Computed values

Task: estimate the r²SCAN+D4 result for SrGa2Se4 (I422).
Answer: average high-frequency dielectric constant 5.854, orientationally averaged refractive index in the long-wavelength limit 2.420 and signed birefringence (n_ε − n_ω) 0.319